First-principles data

According to HSE06, Sc<sub>2</sub>GeTe<sub>4</sub> in C2/m has a formation energy of -1.01 eV per atom.

According to r²SCAN+rVV10, LiMgGa<sub>2</sub> in I4/mmm has a magnetic moment of 0.00 μB per atom.

According to r2SCAN, the (111) surface of FeAl<sub>6</sub> in Cmcm (spin-paired calculation) has a work function of 4.31 eV.

At the r2SCAN level, alpha-zinc pyrovanadate shows a density of 3.95 g/cm³, an energy above competing phases of -20 meV/atom and a cohesive energy of 5.15 eV/atom.

According to r²SCAN+rVV10, GaSiSb in P-3m1 has a density of 4.77 g/cm³, an energy above competing phases of 139 meV/atom, a cohesive energy of 3.55 eV/atom and a states at Fermi level of 0.03 per eV per atom.

According to PBE0, CaLaAgF<sub>6</sub> in P3 has a volume of 14.1 Å³ per atom.

At the r2SCAN level, the (011) surface of Ba<sub>2</sub>Ti<sub>11</sub>O<sub>24</sub> in P-1 shows a surface energy of 0.69 J/m².

According to HSE06, Ag16BiAl7B8O32 in I-4 has a calculated band gap of 1.52 eV.

According to r²SCAN+rVV10, Ti<sub>2</sub>Bi in I4/mmm has a magnetic moment of 0.30 μB per atom.

According to the study of a defect (r²SCAN, against HSE06's band edges), interstitial Na in chalcopyrite ZnGeSb2 in I-42d has a defect's formation energy in mid-gap, under the growth that favours it of 0.91 eV and an interstitial's formation energy in mid-gap, from its element of -0.03 eV.

At the B3LYP level, PbZn<sub>15</sub>Be<sub>16</sub>Se<sub>32</sub> in I-4 shows a magnetic moment of 0.00 μB per atom.

At the r²SCAN+rVV10 level, the (010) surface of LiNdBi in Pnma shows a surface energy of 0.90 J/m².

At the r2SCAN level, Pr<sub>3</sub>Mg in I4/mmm shows a volume of 32.5 Å³ per atom.

At the r²SCAN+D4 level, AgBrF<sub>5</sub> in P-1 shows a formation energy of -1.09 eV per atom.

At the HSE06 level, BaSnCl2F2 in P4mm shows a calculated band gap of 3.97 eV.

At the r²SCANh level, ordered Ge<sub>2.75</sub>Si<sub>0.25</sub>N<sub>4</sub> in Pm shows a calculated band gap with spin-orbit coupling of 3.79 eV, a density of 5.17 g/cm³ and an energy above competing phases of 3 meV/atom.